{"formula": "Na2AgSn", "sg": "P63/mmc", "case": "+2.25% uniaxial strain along [0001], other dimensions held", "xc": "DFT-PBEsol", "density of electronic states g(E) within roughly 0.2 eV on either side of the Fermi level [states/eV per atom]": 0.553}
{"formula": "ordered In0.2Ga0.8Bi", "sg": "R3m", "xc": "DFT (LDA)", "density of electronic states g(E) within roughly 0.2 eV on either side of the Fermi level [states/eV per atom]": 0.135}
{"formula": "Rh2Sb", "sg": "Fm-3m", "xc": "DFT (r2SCAN)", "density of electronic states g(E) within roughly 0.2 eV on either side of the Fermi level [states/eV per atom]": 0.403, "Fermi-surface average of vF [10⁵ m/s]": 7.326, "G_VRH [GPa]": 56.69, "Young's modulus (Voigt–Reuss–Hill average) [GPa]": 153.7, "C11 [GPa]": 265.2, "C12 [GPa]": 132.6}
{"formula": "Fe2CoNi2", "sg": "R-3m", "case": "-0.75% biaxial strain in the (0001) plane", "xc": "DFT-PBEsol", "density of electronic states g(E) within roughly 0.2 eV on either side of the Fermi level [states/eV per atom]": 1.179, "degree of spin polarisation around EF [%]": -46.11, "largest local spin magnetic moment μ_spin [Bohr magnetons]": 2.337, "E_strain [meV/atom]": 2.052, "average in-plane normal stress (+ tensile, − compressive) [GPa]": -3.356}
{"formula": "Nb3W4", "sg": "Cm", "case": "+3% shear strain between [010] and [001]", "xc": "DFT-PBE", "remark": "doubtful: the differences between the cells may be largely numerical noise or rounding", "density of electronic states g(E) within roughly 0.2 eV on either side of the Fermi level [states/eV per atom]": 0.552}
{"formula": "rock-salt HfN", "sg": "Fm-3m", "xc": "DFT (LDA)", "density of electronic states g(E) within roughly 0.2 eV on either side of the Fermi level [states/eV per atom]": 0.309, "Fermi-surface average of vF [10⁵ m/s]": 10.81}
{"formula": "TiCrAlC", "sg": "P-3m1", "case": "-1% biaxial strain in the (0001) plane", "xc": "DFT (r2SCAN)", "density of electronic states g(E) within roughly 0.2 eV on either side of the Fermi level [states/eV per atom]": 0.440}
{"formula": "PbNbO3", "sg": "Pm-3m", "xc": "PW91", "density of electronic states g(E) within roughly 0.2 eV on either side of the Fermi level [states/eV per atom]": 0.408}